## a-InGaZnO4 (cooling rate 270 K/ps), In atom (neighbours O at 2.00, 2.10, 2.12, 2.18 and 2.22 Å; nearest metal Ga at 3.06 Å; 2.76 Å from the defect) at interstitial H (charge +1; as a hydroxyl; nearest metals Zn at 2.5 Å, In at 2.8 Å, In at 2.8 Å, Ga at 3.0 Å and In at 3.1 Å)
HSE06 on r2SCAN geometries results
remark: such values missed their lab check, which had only other elements; a learned potential made the glass
nuclear quadrupole interaction constant C_Q(¹¹⁵In): -207 MHz
asymmetry parameter of the nuclear quadrupole interaction: 0.81

## clean (0001) facet of Ru, HfCl4 adsorbed on a full inhibitor layer of thiophene (bound by thiophene → C4H4S*; 2.5 per nm²), less one molecule per cell,, 1.57 nm² cell, gas at 10 Pa
transition-state theory on optB88-vdW//r2SCAN+rVV10 results
remark: not checked against measurements; with estimated vibrations
log10(equilibrium coverage) of the molecularly adsorbed species at 250 °C, as a fraction of sites and with reactions neglected: -0.6

## amorphous SiO2 with 4.1 OH per nm², reaction O-H* + HfCpCl3 → O-Hf(C5H5)Cl2* + HCl (HfCpCl3 = trichloro(cyclopentadienyl)hafnium) at a full inhibitor layer of acetic acid (bound by AcOH + OH* → C2H3O2* + H2O; 3.4 per nm²), less one molecule per cell,, 1.45 nm² cell, gas at 10 Pa
transition-state theory on ωB97M-V//r2SCAN+rVV10 results
remark: not checked against measurements; one patch of a glass that a learned potential made; the slab has a lower form; with estimated vibrations
Ea(from adsorbed state, 250 °C) in the Arrhenius rate law: 0.66 eV
log10 of the forward rate constant from the adsorbed state (s⁻¹) at 250 °C: 6.8
common logarithm of the rate coefficient for the reverse process (per second) at 250 °C: 11.2
Ea for desorption of the gaseous product (Arrhenius, 250 °C): 0.21 eV
log10 k_des (k_des in s⁻¹) for the gaseous product at 250 °C: 12.4
log10 of the reaction probability per surface collision at 250 °C: -1.6

## (-111)-oriented monoclinic HfO2 after surface hydroxylation (2.3 × 10¹⁴ terminal and 2.3 × 10¹⁴ bridging OH groups/cm²), Ti atom (bonded to 4 Cl, and to O of the surface) of intact adsorbed TiCl4, coverage 0.76 per nm²
HSE06 ΔSCF on r2SCAN+rVV10 geometries results
remark: not checked against measurements; a bond of the surface opens; less sure, as electrons probably drifted into a level that the hole pulls down; less sure for a transition metal in a compound
Ti 2p3/2 BE shift from Ti with 4 bonded Cl neighbors in TiCl4 vapor: -1.72 eV

## thermal ALD of RuSi on Ru/Si-terminated CsCl-type RuSi(110) from Ru(chd)(CO)3, then SiH3CH3, doses: 10 Pa for 2 s then 100 Pa for 10 s, with 5 s purges, chd: 1,3-cyclohexadiene
a mean-field microkinetic model on rev-vdW-DF2 (worse than guessing on published processes) results
remark: this model missed its lab check; growth from the precursor alone may be false; the model has no sink for the precursor's carbon, so any that stays limits growth; no growth of RuSi, with solid C favoured; that may be false, as this functional puts deposition too far uphill
net GPC (Ru, 200 °C): 0.00 atoms/nm²
net GPC (Si, 200 °C): 0.00 atoms/nm²
net GPC (Ru, 300 °C): 0.00 atoms/nm²
net GPC (Si, 300 °C): 0.00 atoms/nm²

## wurtzite GaN in P63mc, Si on Ga's site next to interstitial N, charge 0, Cs symmetry
HSE06 at r2SCAN's lattice results
N–N bond length at the defect: 1.432 angstrom
shortest Si–N bond length at the defect: 1.661 angstrom